Calculated properties

According to PBEsol+D3(BJ), K₂AlH₅ in P4/mmm (remark: without LO-TO splitting) has a maximum zone-center phonon frequency (no LO-TO splitting) of 1574 cm-1.